Zn3CoFe8O16 (P-4m2, No. 115), temp. 600 K
functional: r2SCAN+U
frequency below which heat is carried (50%): 64 cm-1
frequency below which heat is carried (90%): 127 cm-1

cubic GdNiSb, temp. 600 K
functional: DFT (r2SCAN)
frequency below which heat is carried (50%): 72 cm-1
frequency below which heat is carried (90%): 135 cm-1

PuBr3-type NdBr3, temp. 600 K
functional: r2SCAN+rVV10
frequency below which heat is carried (50%): 40 cm-1
frequency below which heat is carried (90%): 112 cm-1

wurtzite AlN (P63mc), at 300 K
functional: DFT (r2SCAN)
frequency below which heat is carried (50%): 184 cm-1
frequency below which heat is carried (90%): 371 cm-1

BeCdGe2As4 (I-4, No. 82), temp. 600 K
functional: DFT (r2SCAN)
frequency below which heat is carried (50%): 39 cm-1
frequency below which heat is carried (90%): 101 cm-1

Ga2AlAsTe3 (Cm), at 300 K
functional: r2SCAN+rVV10
frequency below which heat is carried (50%): 45 cm-1
frequency below which heat is carried (90%): 90 cm-1

AlCrF6 (R-3, No. 148), temp. 300 K
functional: r2SCAN+U
frequency below which heat is carried (50%): 102 cm-1
frequency below which heat is carried (90%): 297 cm-1

BiAsO3 (P21/c), at 300 K
functional: r2SCAN+rVV10
frequency below which heat is carried (50%): 42 cm-1
frequency below which heat is carried (90%): 178 cm-1

ZnInAsTe (R3m), at 300 K
functional: r2SCAN+rVV10
frequency below which heat is carried (50%): 33 cm-1
frequency below which heat is carried (90%): 78 cm-1

NaNbO3 (R3c, No. 161), temp. 600 K
functional: DFT (r2SCAN)
frequency below which heat is carried (50%): 97 cm-1
frequency below which heat is carried (90%): 389 cm-1

Ca2LaRuO6 (P-1, No. 2), temp. 300 K
functional: DFT (r2SCAN)
frequency below which heat is carried (50%): 54 cm-1
frequency below which heat is carried (90%): 184 cm-1

SrMn2F6 (P-31m, No. 162), temp. 300 K
functional: r2SCAN+U
frequency below which heat is carried (50%): 49 cm-1
frequency below which heat is carried (90%): 142 cm-1

Al4SnS7 (Pmn2_1, No. 31), temp. 300 K
functional: DFT (r2SCAN)
frequency below which heat is carried (50%): 32 cm-1
frequency below which heat is carried (90%): 146 cm-1

monoclinic KHoW2O8, temp. 300 K
functional: DFT (r2SCAN)
frequency below which heat is carried (50%): 55 cm-1
frequency below which heat is carried (90%): 319 cm-1

Mg2ZnN2 (C2/m), at 300 K
functional: DFT (r2SCAN)
frequency below which heat is carried (50%): 60 cm-1
frequency below which heat is carried (90%): 278 cm-1

triclinic CuWO4 (P-1), at 600 K
functional: DFT (r2SCAN)
frequency below which heat is carried (50%): 62 cm-1
frequency below which heat is carried (90%): 290 cm-1